Calculated properties

At the DFT-r2SCAN level, Fe3Co4Ir [P4/mmm] shows a distance between the nearest iron and cobalt atoms of 2.45 Å and a distance between the nearest cobalt and iridium atoms of 2.53 Å.
At the r2SCAN+rVV10 level, triclinic C$_{6}$H$_{6}$Cl$_{2}$CuN$_{4}$ [P$\bar{1}$] shows a distance between the nearest carbon and hydrogen atoms of 1.08 Å, a closest N–N contact distance of 1.12 Å, a distance between the nearest carbon and nitrogen atoms of 1.34 Å, a distance between the nearest copper and nitrogen atoms of 2.01 Å and a distance between the nearest copper and chlorine atoms of 2.23 Å.